Q: What does DFT-LDA give for a (111) film of NbZn3 (about 9 Å thick, with Ag for the outermost Zn)?
A: The density of states N(E) averaged over approximately E_F ± 0.2 eV is 0.817 states/eV per atom.

Q: What does DFT (PBE) give for a (10-10)-oriented GaSe surface (space group #194) (9.8 Å film)?
A: The density of states N(E) averaged over approximately E_F ± 0.2 eV is 0.308 states/eV per atom.

Q: What does DFT (PBE) give for the (001) surface of rutile VO2 (space group P42/mnm) (4.3 Å film)?
A: The density of states N(E) averaged over approximately E_F ± 0.2 eV is 0.353 states/eV per atom, the spin polarization ratio near the Fermi energy is 98.69 % and the largest single-site spin moment (m_max) is 0.824 μB.

Task: estimate the PW91 result for rock salt ScN (space group #225).
Answer: density of states N(E) averaged over approximately E_F ± 0.2 eV 0.024 states/eV per atom

Task: estimate the DFT (PBEsol) result for a (10-10)-oriented NiAs-type VP surface (space group #194) (8.0 Å film).
Answer: density of states N(E) averaged over approximately E_F ± 0.2 eV 0.884 states/eV per atom

Q: What does DFT (PBE) give for the (11-20) surface of TaMoCN (space group P-6m2) (9.0 Å film)?
A: The density of states N(E) averaged over approximately E_F ± 0.2 eV is 0.513 states/eV per atom.

Task: estimate the DFT (PBE) result for a (010)-oriented CoNiSi2 surface (space group #26) (17.2 Å film).
Answer: density of states N(E) averaged over approximately E_F ± 0.2 eV 0.417 states/eV per atom

Q: What does DFT-LDA give for AlVSe4 (space group #10)?
A: The density of states N(E) averaged over approximately E_F ± 0.2 eV is 0.477 states/eV per atom and the largest single-site spin moment (m_max) is 0.001 μB.

Q: What does AM05 give for the (110) surface of HfTi2N3 (space group I4/mmm) (6.5 Å film)?
A: The density of states N(E) averaged over approximately E_F ± 0.2 eV is 0.354 states/eV per atom.

Q: What does DFT (PBE) give for a (001)-oriented orthorhombic PtSi surface (space group #62) (6.0 Å film)?
A: The density of states N(E) averaged over approximately E_F ± 0.2 eV is 0.535 states/eV per atom.

Task: estimate the r2SCAN+rVV10 result for a (010)-oriented Nb2CN surface (space group #59) (8.8 Å film) (remark: doubtful).
Answer: density of states N(E) averaged over approximately E_F ± 0.2 eV 0.357 states/eV per atom

Q: What does DFT (PBE) give for a (110)-oriented CuAl4 surface (space group #71) (9.0 Å film)?
A: The density of states N(E) averaged over approximately E_F ± 0.2 eV is 0.397 states/eV per atom.